First-principles data

Within ωB97M-V//PBE0-D3(BJ), the gas-phase reaction GaH2(OEt) → GaH2 + OEt (remark: not checked against measurements) is found to have a bond dissociation enthalpy at 298 K of 385.8 kJ mol⁻¹, a Gibbs energy change on reaction at 298 K and 1 bar of 336 kJ mol⁻¹, a Gibbs energy change on reaction at 500 K and 1 bar of 301 kJ mol⁻¹ and a Gibbs energy change on reaction at 700 K and 1 bar of 267 kJ mol⁻¹. Within r²SCAN+rVV10, the Ru adatom on pseudomorphic 2 ML Rh/Ir(111) (remark: not checked against measurements; the program warned about an electronic state; functionals disagree on its spin; the slab's magnetism may be an artefact; the added element's arrangement is assumed) is found to have an adatom migration barrier for hopping in the most favorable direction of 0.216 eV. Within HSE06 (relaxed in HSE06), N on O's site in amorphous InGaZnO4 of low density (5.53 g/cm³) (at an O site originally bonded to Zn at 1.98 Å, In at 2.15 Å, In at 2.40 Å, In at 2.40 Å) (remark: a learned potential made the glass; not checked against measurements, and a related check on crystals missed; one site in one model) is found to have a correlation energy U of -0.62 eV. the perovskite modification of LaAlO3 (C2/c film in (110) orientation, strained +2% along both in-plane directions) was studied in DFT (PBEsol) (remark: not checked against measurements), where its lowest optical phonon frequency at q = 0 (20-atom cell, no non-analytic correction) equals 53 cm⁻¹ and its max. optical phonon freq. at Γ (20-atom cell, no NAC) equals 719 cm⁻¹.